DFT results

Calculations on the reaction Ge2H6(g) → GeH3* + GeH3* (dissociative adsorption; the two halves go to facing atoms of two dimer rows) at whichever two nearby dimer atoms give the lowest path (bare Si and bare Si) on clean strained-Si (001) surface (2×1, +3.0% in-plane strain) (2.51 nm² cell) with transition-state theory on rev-vdW-DF2//r2SCAN+rVV10 (remark: r2SCAN+rVV10 missed its lab check on barriers; the path was followed in a higher electronic state) yield a log10 of the rate of crossing the barrier in s⁻¹ (from the gas at 1 Torr, per free site, 400 °C) of 2.0, a log10 of the rate of crossing the barrier in s⁻¹ (from the gas at 1 Torr, per free site, 600 °C) of 2.0, a log10 of the rate of crossing the barrier in s⁻¹ (from the gas at 1 Torr, per free site, 800 °C) of 2.0, a log10 of the rate of crossing the barrier in s⁻¹ (from the gas at 1 Torr, per free site, 1000 °C) of 2.1, a log10 of the rate constant of crossing the barrier in s⁻¹ (from the adsorbed state, 400 °C) of 8.4 and a log10 of the rate constant of crossing the barrier in s⁻¹ (from the adsorbed state, 600 °C) of 9.4.

With transition-state theory on HSE06-D3(BJ)//r2SCAN+rVV10 with a CCSD(T) cluster correction, we obtain for the etch step (*O)3SiF + FNO(g) → (*O)2SiF2 + *ONO (FNO breaking the Si-O back bond) on fluorine-covered α-cristobalite SiO2(101) at 4.9 F atoms/nm² (1.63 nm² cell) (remark: r2SCAN+rVV10 missed its lab check on barriers; a lower path may exist) a log10 of the rate of crossing the barrier in s⁻¹ (from the gas at 1 Torr, per free site, 25 °C) of -6.9, a log10 of the rate of crossing the barrier in s⁻¹ (from the gas at 1 Torr, per free site, 250 °C) of -3.4, a log10 of the rate of crossing the barrier in s⁻¹ (from the gas at 1 Torr, per free site, 600 °C) of -1.3, a log10 of the rate constant of crossing the barrier in s⁻¹ (from the adsorbed state, 25 °C) of 0.6 and a log10 of the rate constant of crossing the barrier in s⁻¹ (from the adsorbed state, 250 °C) of 5.0.